homogeneous gas-phase protolytic reaction between InClI$_2$ and HI producing InI$_3$ and HCl
functional: ωB97X-D3(BJ)
In–I internuclear separation for the new bond in the first-listed product: 2.60 angstrom
BO_Mayer(In–I) of the new bond in product 1: 1.11
Hirshfeld partial charge on the In atom of the first product: 0.42 e
new H–Cl bond length in the second product: 1.28 angstrom
H-Cl Mayer BO (bond formed, product 2): 0.99